Simulation summary

| formula | case | functional | remark | result |
|---|---|---|---|---|
| Si0.5Ge0.5(100)-(2×1):Cl with one Cl per dimer atom | surface Ge atom (bonded to 2 Cl, Si and Ge; 2.1 Å below the adsorbate-free surface's top heavy atom) beside intact adsorbed O2, adsorption density 0.82 nm⁻² | HSE06 ΔSCF on r2SCAN+rVV10 geometries | one random arrangement of the alloy; a 3p hole stands in for the 3d one; at best metastable, as a reacted form is lower; a bond of the surface opens; less sure, as electrons probably drifted into a level that the hole pulls down | Ge 3d5/2 core-level binding energy (CLBE, from the surface's pre-adsorption vacuum level, aligned to one measured peak) 36.84 eV; Ge 3d5/2 chemical shift referenced to the substrate's own Ge 3d5/2 line 1.73 eV |
| bare Al(111) slab | Ge atom (in GeH3; bonded to 3 H, and to Al of the surface) of the adsorbed product of the step GeH4 → GeH3* + H*, adsorption density 0.91 nm⁻² | r2SCAN ΔSCF on r2SCAN+rVV10 geometries | its lab check passed, but had no case like this; a 3p hole stands in for the 3d one; the product may have lower forms | binding energy of the Ge 3d5/2 photoemission line (zero at the Fermi level, calibrated using one measured line) 29.13 eV |